| formula | space group | case | method | remark | result | observed |
|---|---|---|---|---|---|---|
| CaCuOTe | Pmmm, No. 47 | - | DFT (PBEsol) | - | density of states within about 0.2 eV of the Fermi energy 0.437 states/eV per atom; average vF 3.961 10⁵ m/s | - |
| purple plague (Al2Au) | Fm-3m, No. 225 | - | DFT (PBE) | - | density of states within about 0.2 eV of the Fermi energy 0.306 states/eV per atom; average vF 11.01 10⁵ m/s; arithmetic mean of the Voigt and Reuss shear moduli 38.12 GPa; Hill-averaged Young's modulus 102.0 GPa; elastic stiffness c11 139.3 GPa; elastic stiffness c12 87.27 GPa | - |
| L12 Co3Ti | Pm-3m, No. 221 | - | SCAN | doubtful | density of states within about 0.2 eV of the Fermi energy 0.729 states/eV per atom; average vF 2.941 10⁵ m/s; near-EF spin polarization -93.50 %; largest local spin magnetic moment μ_spin 1.243 Bohr magnetons | - |
| HfZr2Nb2N5 | Cm | +3% uniaxial strain along [010] | DFT (PBEsol) | - | density of states within about 0.2 eV of the Fermi energy 0.328 states/eV per atom; σ_uniaxial (tensile > 0) 10.54 GPa | - |
| AsFV | Cmmm, No. 65 | - | r2SCAN+D3(BJ) | not the ground state | density of states within about 0.2 eV of the Fermi energy 0.484 states/eV per atom; near-EF spin polarization 13.38 %; largest local spin magnetic moment μ_spin 1.854 Bohr magnetons | - |
| AlBi2In3Sb2 | Fmm2, No. 42 | uniaxially strained by +2% along [010], zero transverse strain | DFT (PBEsol) | - | density of states within about 0.2 eV of the Fermi energy 0.327 states/eV per atom | - |
| C5SiSn2 | P3m1, No. 156 | - | DFT (PBE) | - | density of states within about 0.2 eV of the Fermi energy 0.235 states/eV per atom | - |
| Fe2Pd | P-3m1, No. 164 | - | DFT-LDA | - | density of states within about 0.2 eV of the Fermi energy 1.241 states/eV per atom; average vF 2.437 10⁵ m/s; near-EF spin polarization -75.11 %; largest local spin magnetic moment μ_spin 2.801 Bohr magnetons | - |
| HfTe2 | P-3m1 | - | DFT (PBE) | - | density of states within about 0.2 eV of the Fermi energy 0.299 states/eV per atom | - |
| PbSn | P4/mmm, No. 123 | - | WC | - | density of states within about 0.2 eV of the Fermi energy 0.585 states/eV per atom; average vF 12.07 10⁵ m/s | - |
| Hf2N5Nb2Ti | Immm, No. 71 | +0.75% isotropic strain within the (010) plane | DFT (PBE) | - | density of states within about 0.2 eV of the Fermi energy 0.443 states/eV per atom; E_strained − E_unstrained 2.570 meV/atom; half-trace of the in-plane stress tensor (compression negative) 4.797 GPa | - |
| rock-salt TeZn | - | - | DFT (PBEsol) | - | density of states within about 0.2 eV of the Fermi energy 0.488 states/eV per atom; average vF 6.764 10⁵ m/s | - |
| rutile-type O2Rh | - | uniaxially strained by +2.25% along [110], zero transverse strain | DFT-LDA | - | density of states within about 0.2 eV of the Fermi energy 0.598 states/eV per atom; E_strained − E_unstrained 8.278 meV/atom; σ_uniaxial (tensile > 0) 11.07 GPa | - |
| CrSe4Ta | P-6m2, No. 187 | - | rev-vdW-DF2 | doubtful: a missing or small moment may come from starting with too little spin, or none | density of states within about 0.2 eV of the Fermi energy 0.473 states/eV per atom | - |
| TaTe4Zr | P-3m1, No. 164 | uniaxially strained by +1.5% along [11-20], zero transverse strain | DFT-LDA | - | density of states within about 0.2 eV of the Fermi energy 0.550 states/eV per atom; E_strained − E_unstrained 1.675 meV/atom; σ_uniaxial (tensile > 0) 1.503 GPa | - |
| InGaNAs | P3m1 | +1% biaxial strain in the (11-20) plane | DFT (r2SCAN) | - | density of states within about 0.2 eV of the Fermi energy 0.085 states/eV per atom; E_strained − E_unstrained 2.080 meV/atom; half-trace of the in-plane stress tensor (compression negative) 1.762 GPa | - |
| tistarite (O3Ti2) | - | in the unit cell of Fe2O3 | revPBE | doubtful | density of states within about 0.2 eV of the Fermi energy 0.352 states/eV per atom | - |
| BaP2 | P6/mmm | - | DFT (PBE) | - | density of states within about 0.2 eV of the Fermi energy 0.463 states/eV per atom | - |
| Ag3Cu3Sn2 | Pmm2, No. 25 | +2% isotropic strain within the (001) plane | DFT (PBEsol) | - | density of states within about 0.2 eV of the Fermi energy 0.250 states/eV per atom; half-trace of the in-plane stress tensor (compression negative) 2.097 GPa | - |
| Co2PdPt | Cmmm, No. 65 | - | DFT (PBEsol) | - | density of states within about 0.2 eV of the Fermi energy 1.227 states/eV per atom; average vF 3.062 10⁵ m/s; near-EF spin polarization -71.21 %; largest local spin magnetic moment μ_spin 2.002 Bohr magnetons | - |
| CsCl-type RuTa | - | - | LAK | - | density of states within about 0.2 eV of the Fermi energy 1.470 states/eV per atom; average vF 3.375 10⁵ m/s | - |
| rhombohedral Sb | R-3m, No. 166 | - | revTPSS | doubtful | density of states within about 0.2 eV of the Fermi energy 0.078 states/eV per atom | - |
| GeSi | P63/mmc, No. 194 | - | DFT (PBE) | - | density of states within about 0.2 eV of the Fermi energy 0.368 states/eV per atom; average vF 11.32 10⁵ m/s; relative energy vs. the Cm polymorph 327.3 meV/atom | - |
| MgCu2-type Al2Lu | - | in the unit cell of ScAl2 | DFT (PBEsol) | - | density of states within about 0.2 eV of the Fermi energy 0.617 states/eV per atom | - |
| Ag5InSn2 | Pmm2 | +1.6% biaxial strain in the (010) plane | DFT (PBE) | - | density of states within about 0.2 eV of the Fermi energy 0.315 states/eV per atom; E_strained − E_unstrained 2.712 meV/atom; half-trace of the in-plane stress tensor (compression negative) 1.281 GPa | - |
| rhombohedral BiFeO3 | R3c, No. 161 | -3% isotropic strain within the (0001) plane | RPBE | not the ground state | density of states within about 0.2 eV of the Fermi energy 0.607 states/eV per atom; near-EF spin polarization -55.30 %; largest local spin magnetic moment μ_spin 2.939 Bohr magnetons | unstrained BiFeO3 (R3c): ordered moment 3.8 μB (for Fe, approximate) |
| RuSTe | Cm | -2% biaxial strain in the (001) plane | DFT (PBEsol) | - | density of states within about 0.2 eV of the Fermi energy 0.630 states/eV per atom; E_strained − E_unstrained 10.40 meV/atom; half-trace of the in-plane stress tensor (compression negative) -4.086 GPa | - |
| C3GeSi4 | P3m1, No. 156 | - | DFT-LDA | - | density of states within about 0.2 eV of the Fermi energy 0.218 states/eV per atom | - |
| PdSe | F-43m | - | DFT (PBEsol) | - | density of states within about 0.2 eV of the Fermi energy 0.869 states/eV per atom; average vF 6.452 10⁵ m/s; relative energy vs. the P42/m polymorph 254.1 meV/atom | - |
| Hf2N | P42/mnm, No. 136 | -1.2% isotropic strain within the (110) plane | DFT (PBEsol) | - | density of states within about 0.2 eV of the Fermi energy 0.411 states/eV per atom; E_strained − E_unstrained 6.428 meV/atom; half-trace of the in-plane stress tensor (compression negative) -5.781 GPa | - |
| AlPt2 | I4/mmm, No. 139 | - | PBE+SOC | - | density of states within about 0.2 eV of the Fermi energy 0.382 states/eV per atom | - |
| C4MoSi3 | P3m1, No. 156 | - | GFN1-xTB (tight binding) | - | density of states within about 0.2 eV of the Fermi energy 0.437 states/eV per atom | - |